Computed values

Calculations on the reaction aniline → NHPh* + H* (by N-H scission, opening one of the surface's Si-O bonds) on α-cristobalite SiO2(101) with 4.9 OCH3 per nm² (1.63 nm² cell, gas at 10 Pa) with transition-state theory on r2SCAN+rVV10 (remark: this method missed its lab check on sticking probabilities; with estimated vibrations) yield a log₁₀ of the Arrhenius prefactor for the surface reaction starting from the adsorbed state, in s⁻¹, at 250 °C of 10.5 and a log10(k/s⁻¹) from the adsorbed state at 250 °C of -10.0.

With transition-state theory on r2SCAN+rVV10, we obtain for the reaction Hf(MeCp)2Me(OMe) → Hf(MeCp)2(OMe)* + Me* (Hf(MeCp)2Me(OMe) = methoxo(methyl)bis(methylcyclopentadienyl)hafnium) at a full inhibitor layer of acetylacetone (enol) (bound by Hacac → C5H7O2* + ½ H2; 2.5 per nm²) on bare Ru(0001) (1.57 nm² cell, gas at 10 Pa) (remark: not checked against measurements; from a constrained structure, not a true saddle; with estimated vibrations) a log₁₀ of the Arrhenius prefactor for the surface reaction starting from the adsorbed state, in s⁻¹, at 250 °C of 10.4 and a log10(k/s⁻¹) from the adsorbed state at 250 °C of 2.1.

Calculations on the reaction HfCl4 → HfCl3* + Cl* at a full inhibitor layer of diethyl disulfide (bound by Et2S2 → 2 C2H5S*; 2.7 per nm²) on clean tungsten (110) surface (1.48 nm² slab cell, gas phase at 10 Pa) with transition-state theory on r2SCAN+rVV10 (remark: not checked against measurements; from a constrained structure, not a true saddle; the inhibitors move aside, over an unknown barrier; the top may be a constrained point on the way into the layer; with estimated vibrations) yield a log₁₀ of the Arrhenius prefactor for the surface reaction starting from the adsorbed state, in s⁻¹, at 250 °C of 12.1 and a log10(k/s⁻¹) from the adsorbed state at 250 °C of 8.6.